Calculations on orthorhombic HfTiNi$_{2}$Si$_{2}$ [Amm2, no. 38] (+3% (001) biaxial strain) with SCAN (remark: doubtful: the average over energy may be far from the value at the Fermi level itself, and can even change the other way) yield a density of states within about 0.2 eV of the Fermi energy of 0.587 states/eV per atom.

Calculations on trigonal Hf$_{3}$ZrS$_{2}$Se$_{6}$ [P3m1, no. 156] (in the Hf$_{3}$TiS$_{2}$Se$_{6}$ lattice) with r²SCAN+D3(BJ) yield an average nearest-neighbor distance of 2.613 Å and an average distance from the Zr site to its 6 nearest neighbors of 2.613 Å.

With PET-MAD-S 1.6 (machine-learned potential), we obtain for orthorhombic Mg$_{5}$S$_{3}$Te$_{2}$ [Immm, no. 71] an atomic volume of 21.0 Å³/atom.

With DFT-r2SCAN, we obtain for orthorhombic TaPtSi [Pnma, no. 62] (+1.5% (001) biaxial strain) a distance from platinum to the furthest atom in its first coordination sphere of 2.537 Å and a strain along the (001) plane normal of -1.374 %.

Calculations on cubic WNi$_{7}$ [Fm$\bar{3}$m, no. 225] (+1.6% axial strain in the [111] direction) with DFT-r2SCAN (remark: doubtful) yield a magnetization M of 0.21 μ_B/atom.

With rVV10, we obtain for monoclinic C$_{5}$H$_{13}$Cl$_{3}$N$_{2}$Zn [P2$_{1}$, no. 4] (at a pressure of 6 GPa) a calculated minimum direct band gap of 5.211 eV.

With HISS, we obtain for LiHf2Cl6 [P-31m] (at 0.5 GPa) an atomic volume of 21.3 Å³/atom.

Calculations on tetragonal CaPt$_{2}$GaPb [P4/nmm, no. 129] (-2.4% (001) biaxial strain) with DFT-PBEsol yield an atomic volume of 20.3 Å³/atom.

With DFT-r2SCAN, we obtain for tetragonal Mo$_{5}$Sb$_{4}$ [I4/m, no. 87] a density of states within about 0.2 eV of the Fermi energy of 0.575 states/eV per atom.

Calculations on triclinic C$_{14}$H$_{22}$CuN$_{4}$ [P$\bar{1}$, no. 2] with SOGGA11 (remark: doubtful) yield a m$_{e}$* of 8.52 mₑ.

Calculations on hexagonal ZrSSe [P6$_{3}$mc, no. 186] with DFT-HSE06 yield a calculated minimum direct band gap of 2.039 eV.

Calculations on monoclinic Zr$_{4}$Pt$_{4}$SnGeSi$_{2}$ [Pm, no. 6] (-2.4% axial strain in the [001] direction) with PBE0-1/3 yield a calculated energy band gap of 2.42 eV.